DFT results

[DFT (r2SCAN)] SrLa2O4 in Fd-3m: bulk modulus B = 95 GPa
[DFT (r2SCAN)] Al3Ru4Ta in P4/mmm: bulk modulus B = 239 GPa
[DFT (r2SCAN)] Ba3Ni2Si6Th3Zn4 in C2/m: computed bandgap energy = 0.00 eV
[DFT (r2SCAN)] BBe4Cl3F8(100) slab in Amm2: surface energy γ = 0.02 J/m2
[DFT (r2SCAN)] La2Pd5Si2 in P4/mmm: enthalpy of formation = -0.91 eV atom⁻¹
[DFT (r2SCAN)] Ba2HgO3 in Imm2: enthalpy of formation = -2.02 eV atom⁻¹
[HSE06+D3] As15Br15S16Te2 in P1: volume per atom = 24.9 A^3/atom
[DFT (r2SCAN)] C2HfV2 in R-3m, neutral C vacancy defect (Va_C), C-rich: formation enthalpy = 2.39 eV
[r2SCAN+rVV10] S2Ta in Ama2 (remark: without spin-orbit coupling): computed bandgap energy = 0.08 eV
[HSE06, as a correction to r2SCAN+rVV10] Ag2SSnTe2(100) slab in Cmc21: ionization potential from the HSE06 hybrid functional = 5.32 eV, electron affinity (EA) from the HSE06 hybrid functional = 4.74 eV
[DFT (r2SCAN)] Mg3V7C8 in I4/m: bulk modulus B = 186 GPa
[DFT (r2SCAN)] Na5O4Tl in Pbca: shear modulus of elasticity = 25 GPa, tensile modulus = 65 GPa
[r2SCAN+rVV10] pyrochlore Hf2O7Y2(110) slab: surface energy γ = 1.65 J/m2
[the study of doping limits (r2SCAN, against HSE06's band edges)] Hf2N2Se in P-3m1: p-type pinning level E_pin − E_VBM = -0.13 eV, n-type Fermi-level limit below EC = -1.00 eV
[r2SCAN+U] CrLi2O4 in R-3: shear modulus of elasticity = 18 GPa, tensile modulus = 47 GPa
[DFT (r2SCAN)] Sc2Rh3Ga9 in C2/c, (201) surface: surface energy γ = 1.49 J/m2
[DFT (r2SCAN)] BeZn2 in I4/mcm: volume per atom = 12.4 A^3/atom
[DFT (r2SCAN)] CuAl2PN4 in Pmn21, (010) surface: surface energy γ = 2.09 J/m2
[DFT (r2SCAN)] AgCdO4V in Pnma: shear modulus of elasticity = 32 GPa, tensile modulus = 86 GPa
[DFT (r2SCAN)] CuGaTe4Zn2 in Pc: bulk modulus B = 52 GPa
[hybrid DFT (HSE06)] Ba4Bi4HfK4O24Sn3 in I-42m: computed bandgap energy = 0.74 eV
[hybrid DFT (HSE06)] HgO2Pd in P21/c: computed minimum vertical gap between the valence and conduction bands = 2.64 eV
[DFT (r2SCAN)] YZrPt2 in Amm2: mass density = 11.58 g/cm^3, cohesive energy = 6.52 eV atom⁻¹, D(EF) = 0.683 per eV per atom
[DFT (r2SCAN)] Ir2Mo6N3Os7 in P-62m: shear modulus of elasticity = 215 GPa, tensile modulus = 543 GPa